First-principles data

CaMgAgY in F$\bar{4}$3m, [110] axis strained by +3.6%, remaining dimensions unchanged by rMS-RPBEl -> calculated band gap 0.00 eV
CuAl$_2$Se$_3$Cl in Cm by SevenNet-0 (machine-learned potential) -> shear modulus (Hill average) 16.62 GPa, Young's modulus (Hill average) 42.52 GPa, Poisson's ratio (Hill average) 0.280, longitudinal speed of sound in a polycrystal 3.811 km/s, transverse speed of sound in a polycrystal 2.108 km/s, elastic Debye temperature 240.0 K
Ti4NbVSi4 in P4/m by GGA-PBEsol -> longitudinal speed of sound in a polycrystal 7.886 km/s, transverse speed of sound in a polycrystal 4.678 km/s, elastic Debye temperature 630.9 K
InAl4Sb5 in I-4m2, -0.8% biaxial strain in the (001) plane by GGA-PBEsol (remark: without LO-TO splitting) -> top optical phonon 332 cm⁻¹
P4Se3 in R-3m by HSE -> calculated band gap 0.00 eV
ScSi$_2$ in I4$_1$/amd by WC -> calculated band gap 0.00 eV
Be$_4$TeO$_3$ in Amm2 by r²SCAN -> onset of strong absorption (10 per μm) 4.270 eV, reflectance at 589 nm 16.36 %, refractive index at 589 nm 2.338, extinction coefficient at 589 nm 0.198, refractive index at 193 nm 2.468, extinction coefficient at 193 nm 1.411
IrPt$_2$Al$_3$ in Cmmm, constrained to the IrCu$_2$Al$_3$ lattice by WC -> density of states within about 0.2 eV of the Fermi level 0.447 states/eV per atom